Computed values

[DFT-PBEsol] yttrium nickel boride (YNi4B) [P6/mmm, hexagonal]: volume per atom = 12.0 Å3/atom
[DFT-PBEsol] Hf2Zr2Te3S2Se3, two-dimensional (2D) nanosheet: work function Φ = 5.10 eV
[PET-MAD-S 1.6+D3(BJ) (machine-learned potential)] Janus SnSSe [P3m1, trigonal], two-dimensional (2D) nanosheet, thickness of 3 layers: energy of cleavage = 0.32 J m⁻²
[DFT-PBEsol] Mg2GeO4 [I-42d]: average electron effective mass = 0.35 m_0